Simulation summary

According to r2SCAN meta-GGA, BeCaF4 in #141 has a bulk elastic modulus of 81 GPa.

At the an optimally tuned hybrid (PBE-based, with a spin-orbit correction) level, SrSO4 in I41/a shows a theoretical difference between the minimum direct gap and the fundamental gap with the optimally tuned hybrid functional of 0.20 eV.